Simulation summary

* AlInO$_{3}$ [#194], (10-10)-oriented surface, 11.3 Å film: MACE-MPA-0+D3(BJ) (machine-learned potential) surface energy 1.3 J/m2
* tricobalt boride [#62], (001)-oriented surface, 10.9 Å film: PBEsol surface energy 3.1 J/m2
* Li3N-type sodium nitride, (11-20)-oriented surface, 4.4 Å film: PBEsol surface energy 0.2 J/m2
* Pt2Mo-type Ni$_{2}$V [#71], (010)-oriented surface, 8.8 Å film: PBEsol surface energy 3.3 J/m2